* InGaZnO4 with an amorphous structure, Zn atom (neighbours O at 1.94, 1.98 and 2.08 Å; nearest metal In at 2.83 Å; 5.28 Å from the defect) with the most spin in its sphere at an O vacancy holding one H (charge 0; as H on metal; the missing O was bonded to 1 In and 3 Zn; nearest metals Zn at 1.7 Å, Zn at 1.9 Å, Zn at 2.6 Å, In at 2.7 Å and Ga at 3.2 Å): HSE06 on r2SCAN geometries (remark: not checked against measurements; a learned potential made the glass; the isotropic part lacks core polarization; this form is never the stable one in HSE06) isotropic HFCC of ⁶⁷Zn 389 MHz, smallest-magnitude principal component of the zinc-67 hyperfine interaction 376 MHz, ⁶⁷Zn hyperfine tensor eigenvalue of second-largest magnitude 379 MHz, principal ⁶⁷Zn hyperfine coupling constant of largest magnitude 411 MHz
* non-crystalline Ga-Zn oxide of metal composition Ga:Zn = 1:5, Zn atom (neighbours O at 1.94, 1.95, 1.98 and 2.00 Å; nearest metal Zn at 2.70 Å; 4.2 Å from the defect) at an O vacancy (charge +1; the missing O was bonded to 2 Ga and 1 Zn; nearest metals Ga at 1.4 Å, Ga at 1.7 Å, Zn at 2.6 Å, Zn at 3.1 Å and Zn at 3.2 Å): LAK on r2SCAN geometries (remark: not checked against measurements; a learned potential made the glass; the structure isn't a minimum in HSE06; the isotropic part lacks core polarization; this form is never the stable one in HSE06) isotropic HFCC of ⁶⁷Zn 6.8 MHz, smallest-magnitude principal component of the zinc-67 hyperfine interaction 4.9 MHz, ⁶⁷Zn hyperfine tensor eigenvalue of second-largest magnitude 5.6 MHz, principal ⁶⁷Zn hyperfine coupling constant of largest magnitude 10.0 MHz